DFT results

Task: estimate the DFT (PBE) result for alpha-titanium aluminium carbide 312.
Answer: ΔE_f -0.84 eV/atom

Q: What does vdW-DF-cx give for In2SrSe4 in Cccm?
A: The harmonic mean of the directional hole effective masses is 0.640 mₑ.

Q: What does hybrid DFT (HSE06) give for Sr4GeBr4 in P-43m?
A: The computed band-gap energy is 0.60 eV.

Q: What does MACE-MPA-0 (machine-learned potential) give for Ti3NbCo8 in R3m?
A: The softest optical mode frequency at q = 0 (negative if unstable) is 63.21 cm-1.